First-principles data

Ru in P6_3/mmc, interstitial H paired with Mn substituting for Ru, 96 atoms in the defect-free supercell by RPBE on rescaled r2SCAN geometries (remark: not checked against measurements; the functionals find different magnetic states; only an order of magnitude, with no vibrational entropy) → log10 of the equilibrium pairing constant (the pairs' concentration over the product of the lone atoms', all per host atom, in dilute solution at 100 °C) 2.1, log10 of the equilibrium pairing constant (the pairs' concentration over the product of the lone atoms', all per host atom, in dilute solution at 400 °C) 1.7